DFT results

Q: What does B3LYP-D4/C-PCM give for the wet-etch reaction in which liquid water breaks the Si-Si bond of silicon modeled as a Si(SiH₃)F₂-SiH₃ cluster (2 further explicit waters, in pure water, associative path) (remark: this method missed its lab check)?
A: The free energy difference at 25 °C between the two points that fix the ωB97M-V barrier (upper minus lower) is 107.7 kJ/mol.

Q: What does optB88-vdW//rev-vdW-DF2 give for SiClCH₃* dissociation to SiCH₃* + Cl* over Si-terminated HfSi(210) (lattice constants b < c < a) (remark: the same calculation in rev-vdW-DF2 missed its lab check; the saddle has no imaginary mode on a rigid slab; the top lies below the separated reactants or products)?
A: The barrier height from the adsorbed reactant to the transition state is 0.07 eV.

Task: estimate the r2SCAN meta-GGA result for an O atom (bonded to 1 In, 1 Ga and 1 Zn; 3.50 Å from the defect) at an O vacancy holding one H (charge -1; as H on metal; the missing O was bonded to 2 In and 2 Zn; nearest metals Zn at 1.7 Å, Zn at 1.9 Å, In at 2.4 Å, Zn at 2.5 Å and Ga at 3.2 Å) in non-crystalline In–Ga–Zn oxide with [In]:[Ga]:[Zn] = 3:1:1 (remark: such values missed their lab check; a learned potential made the glass; it may ionize in a larger cell; metals trap two of the electrons, and in HSE06 such forms are almost never as stable as charge +1; includes a lasting rearrangement of the glass).
Answer: C_Q(¹⁷O) 4.42 MHz and EFG asymmetry parameter η 0.31

Task: estimate the r2SCAN+rVV10 result for one N2 molecule in amorphous Hf2Si2O5N2 (at one cell's bottleneck, centred 1.81 Å from the nearest atom of the undisturbed glass, closest contact N to Hf 2.11 Å, at the transition state) (remark: a learned potential made the glass; bonds of the glass change; for the intact gas, which may also react with the glass).
Answer: net molecular charge (Bader) -0.27 e, molecular bond distance d_mol 1.116 Å, Δr_max of the host atoms 1.40 Å, host strain energy 2.51 eV and residual strain energy E_strain after removing the gas 0.31 eV

Task: estimate the r2SCAN meta-GGA result for an extra Ga atom in densified amorphous SiO₂ (charge +1, Fermi level at mid-gap, mean over cells' lowest sites) (remark: not checked against measurements; the glass is a bond-switching model).
Answer: insertion energy relative to bulk Ga 1.04 eV and E_sol vs. isolated Ga atom -1.80 eV

Task: estimate the LAK on r2SCAN geometries result for a Ga atom (with a share of the trapped electrons; neighbours O at 1.86, 1.86 and 1.97 Å; nearest metal Ga at 2.57 Å; 1.44 Å from the defect) at an O vacancy (charge 0; the missing O was bonded to 2 Ga and 1 Zn; nearest metals Ga at 1.4 Å, Zn at 1.7 Å, Ga at 1.8 Å, Zn at 3.3 Å and Ga at 3.5 Å) in amorphous gallium zinc oxide with an atomic Ga:Zn ratio of 2:1 (remark: such values missed their lab check; a learned potential made the glass; the sign means little, as η is near 1).
Answer: ⁷¹Ga C_Q -20.8 MHz and EFG asymmetry parameter η 0.98

Task: estimate the ωB97X-D3(BJ) result for the SiBr₂Cl₂ + HCl → SiBrCl₃ + HBr TS (protolysis, gas phase) (singlet path).
Answer: distance between the H and Br atoms of the bond being made 1.85 Å and MBO of the forming H–Br bond 0.30

Task: estimate the transition-state theory on PBEsol result for a single Sn adatom at a type-A step edge (square microfacet) of Ti(0001) (remark: the same calculation in r2SCAN+rVV10 missed its lab check on barriers).
Answer: step-edge diffusion hop rate per path along the lower side of the step at 25 °C 3.4e+08 s⁻¹, step-edge diffusion hop rate per path along the lower side of the step at 100 °C 1.9e+09 s⁻¹, step-edge diffusion hop rate per path along the lower side of the step at 250 °C 1.3e+10 s⁻¹ and step-edge diffusion hop rate per path along the lower side of the step at 400 °C 3.9e+10 s⁻¹